DFT results

- zinc-blende gallium monophosphide (F-43m, #216), O_{P}-N_{P} complex, charge 0, spin 1/2, about Cs symmetry, nucleus: Ga with 1 N at 2.02 Å and 3 P at 2.38 to 2.40 Å, 3.35 Å from the atom with the most spin: r²SCAN on HSE06 geometries (remark: the isotropic part lacks core polarization; in a test radical the isotropic part was over 25% off the all-electron value) A_iso(⁶⁹Ga) 102 MHz, Ga-69 dipolar hyperfine constant A_dip (A∥ = A_iso + 2A_dip) 4.95 MHz
- hexagonal gallium mononitride, Mn_{Ga}-Be_{Ga} complex, charge +1, spin 1, about Cs symmetry, nucleus: Ga with 4 N at 1.92 to 2.04 Å, 3.19 Å from the atom with the most spin, mean of 2 alike: r²SCAN on HSE06 geometries (remark: the isotropic part lacks core polarization; in a test radical the isotropic part was over 25% off the all-electron value) A_iso(⁶⁹Ga) 31.5 MHz, Ga-69 dipolar hyperfine constant A_dip (A∥ = A_iso + 2A_dip) 2.60 MHz
- zinc-blende indium monophosphide (F-43m, #216), Ga_{P}, charge 0, spin 1, about C3v symmetry, nucleus: Ga with 4 In at 2.54 to 2.69 Å, part of the defect and with the most spin: r²SCAN on HSE06 geometries (remark: the ground state is unsure; the isotropic part lacks core polarization; in a test radical the isotropic part was over 25% off the all-electron value) A_iso(⁶⁹Ga) -117 MHz, Ga-69 dipolar hyperfine constant A_dip (A∥ = A_iso + 2A_dip) -44.7 MHz
- β-Ga2O3 (C2/m), C on O's site next to Fe on Ga's site, charge +1, spin 2, on the Ga site with 6 O at a mean 2.00 Å and the O site with 3 Ga at a mean 1.87 Å, about Cs symmetry, nucleus: Ga with 4 O at 1.83 to 1.86 Å, 3.35 Å from the atom with the most spin, mean of 2 alike: HSE06 (remark: may be spin-contaminated; the isotropic part lacks core polarization) A_iso(⁶⁹Ga) 8.41 MHz, Ga-69 dipolar hyperfine constant A_dip (A∥ = A_iso + 2A_dip) 0.96 MHz
- zinc-blende GaAs (F-43m), Ga on As's site next to Ga on As's site, charge +1, spin 1/2, about Cs symmetry, nucleus: Ga with 5 Ga at 2.38 to 2.91 Å, part of the defect, 2.91 Å from the atom with the most spin: HSE06 (remark: the ground state is unsure; the isotropic part lacks core polarization) A_iso(⁶⁹Ga) 1.68 MHz, Ga-69 dipolar hyperfine constant A_dip (A∥ = A_iso + 2A_dip) -3.85 MHz
- wurtzite zinc monoxide, Ga_{Zn}-Ag_{Zn} complex, charge +1, spin 1/2, about C1 symmetry, nucleus: Ga with 4 O at 1.83 to 1.87 Å, part of the defect, 3.53 Å from the atom with the most spin: PBEsol on HSE06 geometries (remark: the isotropic part lacks core polarization) A_iso(⁶⁹Ga) -0.83 MHz, Ga-69 dipolar hyperfine constant A_dip (A∥ = A_iso + 2A_dip) 0.21 MHz